Task: estimate the r2SCAN+rVV10, against HSE06's band edges result for Sb substituting for S in orthorhombic GeS [No. 62].
Answer: donor level below the CBM 1.52 eV, acceptor ionisation energy (E<sub>A</sub> − E<sub>V</sub>) 0.23 eV, distance of the deepest charge transition level from the closer band edge 0.23 eV, defect luminescence band maximum 1.24 eV and classical capture barrier height in the configuration coordinate diagram 1.82 eV